Formula & Theory & Remark & Thermopower at 300 K [μV/K] \\
\hline
glassy W75Al18Ta7 & DFT (r2SCAN) & a learned potential made the glass; some cells are partly ordered; not converged & -1.0 \\
glassy Ni50Ti50 & DFT (r2SCAN) & a learned potential made the glass; not converged & 4.1 \\
glassy W76Ni24 & DFT (r2SCAN) & a learned potential made the glass; some cells are partly ordered; not converged & 0.9 \\
glassy Zr63Al22Cu15 & DFT (r2SCAN) & a learned potential made the glass; not converged & 1.2 \\
glassy Zr64Si36 & DFT (r2SCAN) & a learned potential made the glass; not converged & 1.3 \\
glassy Ca60Al30Ga10 & DFT (r2SCAN) & a learned potential made the glass; not converged & 3.4 \\
amorphous Ni50B34W10Ta6 & DFT (r2SCAN) & a learned potential made the glass; not converged & 6.1 \\
glassy Ca70Mg20La10 & DFT (r2SCAN) & a learned potential made the glass; not converged & 2.5 \\